Computed values

crystal, symmetry, case, theory, remark, result, measured
Al2PAs, "Pmn21, no. 31", -, PET-OMat-S+D3(BJ) (machine-learned potential), -, lowest zone-centre optic mode frequency (negative when imaginary) 83.09 1/cm, -
Ag2K2SeTe, "P4mm, no. 99", "+2.4% [001] uniaxial strain, lateral dimensions fixed", GGA-PBEsol, -, lowest zone-centre optic mode frequency (negative when imaginary) 18.15 1/cm, -
rosiaite-type strontium metaantimonate, -, (0001)-plane biaxial strain: +1.5%, GGA-PBE, -, "lowest zone-centre optic mode frequency (negative when imaginary) 115.2 1/cm; relative permittivity εr (electronic contribution, averaged over directions) 3.530", -
α′-Ag3In, Pm-3m, "+1.5% biaxial strain in the (110) plane, other dimensions held", SevenNet-l3i5 (machine-learned potential), -, lowest zone-centre optic mode frequency (negative when imaginary) 60.93 1/cm, -
anti-CdI2-type Ti2O, P-3m1, -3% biaxial strain in the (0001) plane, PET-OMAD-S (machine-learned potential), -, lowest zone-centre optic mode frequency (negative when imaginary) 186.9 1/cm, -
barium bismuth tantalum oxide Ba2BiTaO6, "Pmm2, no. 25", -, revPBE, -, lowest zone-centre optic mode frequency (negative when imaginary) -79.40 1/cm, -
NiSb2, Pnnm, +1.6% biaxial strain in the (010) plane, rev-vdW-DF2, -, lowest zone-centre optic mode frequency (negative when imaginary) 70.14 1/cm, -
magnesium cadmium zinc sulfide Mg3CdZn2S6, "P3m1, no. 156", -, MACE-MPA-0+D3(BJ) (machine-learned potential), -, lowest zone-centre optic mode frequency (negative when imaginary) 27.35 1/cm, -
Si2GeSn, P-4m2, -1% uniaxial strain along [001], GFN1-xTB (tight binding), -, lowest zone-centre optic mode frequency (negative when imaginary) 38.21 1/cm, -
SnGeO4, I-4m2, "+2.4% uniaxial strain along [001], other dimensions held", rigid-ion Morse (force field), -, lowest zone-centre optic mode frequency (negative when imaginary) 190.3 1/cm, -
delafossite CuInO2, R-3m, -, PET-OMat-S (machine-learned potential), -, lowest zone-centre optic mode frequency (negative when imaginary) 126.3 1/cm, -
orthorhombic tridymite (SiO2), C2221, -, GGA-PBE, -, "lowest zone-centre optic mode frequency (negative when imaginary) 46.88 1/cm; relative permittivity εr (electronic contribution, averaged over directions) 2.192; direction-averaged n(0) 1.481", "SiO2 (low-temperature quartz, P3121): refractive index 1.547 (at 589 nm, mean index); SiO2 (α-quartz, P3121): electronic permittivity 2.4"
Be2RuPt intermetallic, "P4/mmm, no. 123", strained +1.2% in shear between [100] and [001], PET-OMAD-S (machine-learned potential), -, lowest zone-centre optic mode frequency (negative when imaginary) 110.5 1/cm, -
dicesium trisulfide, "Cmc21, no. 36", -, PET-MAD-S 1.6 (machine-learned potential), -, lowest zone-centre optic mode frequency (negative when imaginary) 32.40 1/cm, -
CuPt-type AlInP2, -, -, GGA-PBE, -, "lowest zone-centre optic mode frequency (negative when imaginary) 78.28 1/cm; relative permittivity εr (electronic contribution, averaged over directions) 9.464", -
gallium aluminum nitride GaAlN2, "R3m, no. 160", (0001)-plane biaxial strain: +3%, PW91, -, lowest zone-centre optic mode frequency (negative when imaginary) 180.0 1/cm, -
LuNi2Si2, I4/mmm, -, GGA-PBEsol, -, lowest zone-centre optic mode frequency (negative when imaginary) 139.5 1/cm, -
zincblende cadmium oxide, -, (001)-plane biaxial strain: +1.5%, PET-OMat-S (machine-learned potential), -, lowest zone-centre optic mode frequency (negative when imaginary) 299.4 1/cm, -
strontium titanate, "P4mm, no. 99", -, AM05, doubtful, lowest zone-centre optic mode frequency (negative when imaginary) -58.30 1/cm, -
L10 NiFe, "P4/mmm, no. 123", "-3% [110] uniaxial strain, lateral dimensions fixed", EAM (force field), -, lowest zone-centre optic mode frequency (negative when imaginary) 374.5 1/cm, -
Co4SiGe3, "R3, no. 146", -, r²SCAN, -, lowest zone-centre optic mode frequency (negative when imaginary) 156.3 1/cm, -
Al3As2Sb, "Imm2, no. 44", -, rev-vdW-DF2, -, lowest zone-centre optic mode frequency (negative when imaginary) 74.31 1/cm, -
barium calcium tin oxide BaCaSn2O6, "P4/mmm, no. 123", -, GGA-PBEsol, -, "lowest zone-centre optic mode frequency (negative when imaginary) -128.7 1/cm; relative permittivity εr (electronic contribution, averaged over directions) 4.556; direction-averaged n(0) 2.134; extraordinary minus ordinary refractive index -0.003", -
Al2AsSb, "P4/mmm, no. 123", -, PET-OMAD-S (machine-learned potential), -, lowest zone-centre optic mode frequency (negative when imaginary) -72.21 1/cm, -